Calculated properties

Calculations on CsCl-type ErZn with DFT-r2SCAN yield an rms vibrational amplitude of erbium along a single axis at T = 298 K of 0.095 Å and an rms vibrational amplitude of zinc along a single axis at T = 298 K of 0.115 Å.